First-principles data

Compound	Space group	Case	Theory	Calculated band gap [eV]	experimental value
Pd₃Cu₂In	P-6m2, hexagonal	-	HSE03	0.0	-
Sc₂Se₂Te	Immm, orthorhombic	+1.5% biaxial strain in the (100) plane, other dimensions held	evGW@r²SCAN	2.3	-
PdTe2	Pa-3	-	r2SCAN	0.0	PdTe2 (C6, P-3m1): band gap = 0 eV (a metal, no gap)
ordered SrS₀.₂Se₀.₈	I4/mmm, tetragonal	-	r2SCAN	2.7	-
TiZrV2N4	P3m1	-	PBEsol	0.0	-
ordered Sn₀.₈Ge₀.₂Se	I4, tetragonal	-	HSE06	0.6	-
Si₄C₃Ge	I-42m, tetragonal	+1% uniaxial strain along [110], other dimensions held	MN12-SX	0.9	-
MgYZn₂In	I-4m2, tetragonal	-	HSE06	0.0	-
MgCu₅	Cmmm, orthorhombic	-	LDA	0.0	-
ordered Si₀.₅Ge₀.₅	P6₃mc, hexagonal	-0.5% biaxial strain in the (10-10) plane	revTPSS	0.4	Si0.5Ge0.5 (alloy, amorphous): optical gap = 1.43 eV (film, hydrogenated a-Si,Ge:H, about 50 at.% Ge, magnetron sputtered, Tauc plot)
magnesium boronitride	P6₃/mmc, hexagonal	-3% biaxial strain in the (0001) plane, other dimensions held	revM06	4.6	-
ordered Si₀.₅Ge₀.₂₅Sn₀.₂₅	Fmm2, orthorhombic	at 2 GPa	ωB97X	4.4	-
Sr2PbO4-type dicadmium stannate	-	-2.4% biaxial strain in the (100) plane	GW (G0W0 from r²SCAN)	1.9	-
Ba2NF	R-3m	at 2 GPa	GW (G0W0 from PBE)	1.8	-
ordered Ge₀.₂Si₀.₈	C2/m, monoclinic	-	PBE0	1.7	Ge0.2Si0.8 (alloy, amorphous): optical gap = 1.62 eV (film, hydrogenated (a-Si1-xGex:H), glow discharge)
ordered Sr₂MgSb₁.₅As₀.₅	Cm, monoclinic	-	HSE06	1.5	-